Q: What does r2SCAN on r2SCAN+rVV10 geometries give for a Sn atom (in C5H14NOSn; bonded to O, C and N, and to 2 O of the surface) of the adsorbed product of the step O-Sn(iPr)(NMe2)2* + H2O → O-Sn(iPr)(NMe2)(OH)* + HNMe2 (earlier: Sn(iPr)(NMe2)3 binds at O-H and loses NMe2 as HNMe2) on hydroxylated wurtzite ZnO(0001), with 5.6 bridging OH per nm² (coverage 0.92 per nm²) (remark: the slab has an unscreened polarization field; the product may have lower forms)?
A: The ground-state partial charge on Sn from Bader analysis is 2.11 e, the final-state Bader charge of Sn, including the core-hole charge is 2.30 e and the increase in the adsorbate's Bader electron population with the core hole (an overestimate of the charge transfer) is 0.37.